DFT results

formula, case, theory, remark, result
"Lu-doped InGaZnO4 (R3m, 11.1% of Zn sites substituted, 1.4×10²¹ cm⁻³)", "Ga/Zn layer-ordered crystal, periodic neutral dopants, pristine r2SCAN cell, no SOC", LAK on r²SCAN geometries, the same calculation in HSE06 missed its lab check, Moss–Burstein shift from rigid-band filling of the pure host to the same electron concentration 1.323 eV; rigid-band conductivity effective mass of the pure host at the same free-electron density 0.466 m_0; bare plasma energy for the same number of electrons in the rigid bands of the undoped host 2.01 eV
InN (P63mc) with O on 2.78% of the N sites (8.9×10²⁰ cm⁻³), "periodic array of neutral dopants, at the undoped r2SCAN lattice, no spin-orbit coupling", TASK on r²SCAN geometries, the same calculation in HSE06 missed its lab check, Moss–Burstein shift from rigid-band filling of the pure host to the same electron concentration 1.693 eV; rigid-band conductivity effective mass of the pure host at the same free-electron density 0.390 m_0; bare plasma energy for the same number of electrons in the rigid bands of the undoped host 1.77 eV
bulk GaSb (F-43m) in which 3.12% of the gallium sites are occupied by zinc (impurity density 5.5×10²⁰ cm⁻³), "periodically arranged neutral impurities, cell dimensions from r2SCAN+rVV10 for the undoped crystal, no spin-orbit interaction", r2SCAN, the same calculation in HSE06 missed its lab check, band-filling shift of the absorption edge for as many holes in the rigid bands of the dopant-free host 0.487 eV; optical effective mass of the undoped host at the same hole concentration in the rigid-band approximation 0.320 m_0; bare plasma energy for the same number of holes in the rigid bands of the undoped host 1.54 eV
MgZnO2 (Pmc21) with Al on 3.12% of the Zn sites (6.6×10²⁰ cm⁻³), "ordered alloy, periodic array of neutral dopants, at the undoped r2SCAN lattice, no spin-orbit coupling", r2SCAN, the same calculation in HSE06 missed its lab check, Moss–Burstein shift from rigid-band filling of the pure host to the same electron concentration 0.760 eV; rigid-band conductivity effective mass of the pure host at the same free-electron density 0.439 m_0; bare plasma energy for the same number of electrons in the rigid bands of the undoped host 1.44 eV